Calculated properties

At the LDA level, Ti4P5 (I4/m) shows a N(E) within ~0.2 eV of EF of 0.410 states/eV per atom.